First-principles data

| crystal | system | functional | remark | net areal density of Ir atoms added per cycle at 100 °C [atoms/nm²] |
|---|---|---|---|---|
| thermally driven ALD of iridium on iridium (111) with Ir(C5H7O2)3, O2 and NH3 dosed in that order | doses: 10 Pa for 2 s then 100 Pa for 10 s then 100 Pa for 10 s, with 5 s purges, acac: acetylacetonate | a mean-field microkinetic model on optB88-vdW//rev-vdW-DF2 (worse than guessing on published processes) | this model missed its lab check; the model has no sink for the precursor's carbon, so any that stays limits growth; no growth of Ir, with solid C favoured; that may be false, as this functional puts deposition too far uphill | 0.00 |